Computed values

When Ag2SnBr4 (space group I4/mmm) is calculated with r2SCAN+rVV10, the shear modulus is 12 GPa and the Young's modulus is 31 GPa.
We ran r2SCAN meta-GGA on Ca2GeO4 (space group Fd-3m) and found that its shear modulus is 71 GPa and its Young's modulus is 183 GPa.
We ran r2SCAN+rVV10 on Al2Ge5O13 (space group P-1) and found that its shear modulus is 144 GPa and its Young's modulus is 363 GPa.
When ordered Sn0.25Ge0.75 (space group P-4m2) is calculated with r2SCAN meta-GGA, the shear modulus is 43 GPa and the Young's modulus is 104 GPa.